First-principles data

With r2SCAN+rVV10 with HSE06 band edges, we obtain for LaInO3 (010) with a Pd (001) overlayer an n-type Schottky barrier height of 2.52 eV. With r2SCAN with hybrid band edges, we obtain for amorphous Ti0.8Hf0.2O2 on monolayer MoS2 (remark: a learned potential made the glass; this method failed its lab check) a conduction band offset (insulator relative to the semiconductor) of 0.582 eV.